N4Ta3Ti (P-6m2, no. 187), isolated Li solute atom by DFT-r2SCAN => heat of solution of Li on Ta's site -0.04 eV, heat of solution of Li on Ta's site at saturation 1.69 eV, change of volume by one atom of Li on Ta's site -2.8 Å³